Simulation summary

compound  system  functional  remark  transition level above valence band of monoclinic HfO2 (0/-2) [eV]
V_O with 2 added F near the m-HfO₂(001)/a-SiO₂ interface  0.2 Å from interface 1 in m-HfO₂  HISS  one site in one model; includes a wider rearrangement of the stack; the same calculation in HSE06 missed its lab check  6.03